DFT results

Within DFT (r2SCAN), Tb2CrN4 (No. 11) is found to have a distance to the next valence band of 0.43 eV.